Computed values

| formula | space group | system | functional | calculated band gap [eV] |
|---|---|---|---|---|
| Ag8In7TcTe8Se8 | C2 | - | hybrid DFT (HSE06) | 0.86 |
| ScInS2 | P63/mmc, #194 | - | hybrid DFT (HSE06) | 0.92 |
| La4Sc4BO10 | C2/m, #12 | - | DFT (r2SCAN) | 0.48 |
| Ag2CdGeTe3Se | Cm, #8 | - | r2SCAN+rVV10 | 0.20 |
| PtIn6Ga2O8 | Fm-3m, #225 | - | an optimally tuned hybrid with spin-orbit coupling | 1.79 |
| Bi15Mg32PO72 | P3, #143 | - | hybrid DFT (HSE06) | 2.62 |
| Ag8Al7BO16 | P1, #1 | - | r2SCANh | 2.12 |
| Li2MnN2 | P-3m1, #164 | - | r2SCANh | 2.04 |
| Sr2CaP2 | Pnma, #62 | - | DFT (r2SCAN) | 1.10 |
| K6MgO4 | P63mc | - | hybrid DFT (HSE06) | 3.22 |
| Ba15Ti24SnO64 | Cm | - | hybrid DFT (HSE06) | 3.14 |
| ScInSe2 | R-3m, #166 | - | hybrid DFT (HSE06) | 0.48 |
| Ba3PdBi2 | Pnma, #62 | - | G0W0 with spin-orbit coupling | 0.47 |
| Ti(SO3)2 (titanium(IV) sulfite) | Pa-3, #205 | spin polarization neglected | hybrid DFT (HSE06) | 3.30 |
| Rb3YF6 | I4/mmm, #139 | - | DD-r2SCANH with spin-orbit coupling | 10.94 |
| Cu2MoO4 | C2/c, #15 | spin polarization neglected | r2SCANh | 2.33 |